First-principles data

- *CCHCHCO → *CCHCHC + *O over Pt(111): rev-vdW-DF2 (remark: not checked against measurements) reaction energy with each species adsorbed separately 0.78 eV